Simulation summary

When In2AsSb (P3m1) is calculated with LAK, the calculated HOMO-LUMO energy gap ΔE$_{HL}$ is 0.000 eV.
We ran r2SCAN on hexagonal GeSb2Te4 (R-3m) and found that its mean density of states in a window of roughly ±0.4 eV centred on E$_{F}$ is 0.441 states/eV per atom.
We ran PBEsol on the neutral germanium vacancy (V$_\text{Ge}$) (site 5 of 7) in Ge$_{7}$Si$_{5}$ (No. 156) (48-atom cell, Si-rich) (remark: doubtful) and found that its defect formation enthalpy ΔH$_{f}$ is 2.12 eV.
When the (11$\bar{2}$0) ordered In$_{0.25}$Ga$_{0.75}$P surface (No. 156) (4.0 Å film) is calculated with r2SCAN, the E$_{vac}$ − E$_{VBM}$ is 5.96 eV.